Simulation summary

- diffusion of the Si self-interstitial along the (131) twin boundary in C54 TiSi2, with a the shortest axis and c the longest: RPBE (remark: not checked against measurements) segregation energy from the same defect in bulk TiSi2 (negative if bound) -0.25 eV